Calculated properties

Formula; Case; Functional; Remark; Decimal log of the ratio of uptake rates on oxidized Co and on SiO2 at 150 °C; Decimal log of the ratio of uptake rates on oxidized Co and on SiO2 at 250 °C; Decimal log of the ratio of uptake rates on oxidized Co and on SiO2 at 350 °C
wurtzite CoO(0001) with 5.7 bridging OH per nm² (a model of cobalt's native oxide) versus amorphous SiO2 with 4.1 OH per nm²; initial uptake of dicarbonyl(cyclopentadienyl)(ethyl)ruthenium with no inhibitor, partial pressure of the precursor: 10 Pa; transition-state theory on optB88-vdW//r2SCAN+rVV10 (no better than guessing on published processes); "r2SCAN+rVV10 missed its lab check on sticking probabilities; first steps on ideal surfaces, not a film's selectivity; one patch of a glass that a learned potential made; the slab has a lower form; this approach missed its lab check on selectivity; this method nearly closes the oxide's gap; uptake on SiO2 is rough"; -5.7; -4.8; -4.1